At the HSE06 level, a regular Si-Si bond with added 2 H near the interface of SiO2 on Si0.75Ge0.25(001) strained to Si (1.6 Å into the Si0.75Ge0.25 from interface 1) (remark: one site in one model; includes a wider rearrangement of the stack; its depth differs with its charge; not checked against measurements) shows a binding energy (positive if bound) relative to 2 free H atoms (charge 0 before and after) of 4.29 eV, a binding energy (positive if bound) relative to 2 free H atoms (Fermi level at the VBM of Si0.75Ge0.25) of 4.29 eV, a binding energy (positive if bound) relative to 2 free H atoms (Fermi level at mid-gap of Si0.75Ge0.25) of 4.29 eV and a binding energy (positive if bound) relative to 2 free H atoms (Fermi level at the CBM of Si0.75Ge0.25) of 4.29 eV.

According to r2SCAN, oxygen vacancy with 2 incorporated hydrogen atoms near the interface of monoclinic HfO2(001) on amorphous SiO2 (6.2 Å into the amorphous SiO2 from interface 1) (remark: one site in one model; includes a wider rearrangement of the stack; its depth differs with its charge; not checked against measurements) has a binding energy (positive if bound) relative to 2 free H atoms (charge +2 before and after) of 5.09 eV.

At the HISS level, a Ga vacancy with added 2 H near the interface of Si3N4 on the polar faces of Al0.25Ga0.75N (3.2 Å into the Al0.25Ga0.75N from interface 1, the metal face, (0001), of Al0.25Ga0.75N against Si3N4) (remark: one site in one model; the defect moves or rebonds away from this site; includes a wider rearrangement of the stack; not checked against measurements) shows a binding energy (positive if bound) relative to 2 free H atoms (charge +2 before and after) of 9.10 eV.

At the r2SCAN level, a complex of one oxygen vacancy and 2 hydrogen atoms near the interface of Al2O3 on GaN(0001) (4.8 Å into the amorphous Al2O3 from interface 1, the Ga face, (0001), of GaN against Al2O3) (remark: one site in one model; not checked against measurements) shows a binding energy (positive if bound) relative to 2 free H atoms (charge 0 before and after) of 4.81 eV and a binding energy (positive if bound) relative to 2 free H atoms (Fermi level at the CBM of GaN) of 4.81 eV.

At the HISS level, 2 H at a regular C–C bond near the interface of SiO2 on polar-faced 4H-SiC [model 4] (1.1 Å into the 4H-SiC from interface 1, the Si face, (0001), of 4H-SiC against SiO2) (remark: one site in one model; the passivant doesn't stay bonded at the defect; its depth differs with its charge; not checked against measurements) shows a binding energy (positive if bound) relative to 2 free H atoms (Fermi level at the VBM of 4H-SiC) of 6.26 eV.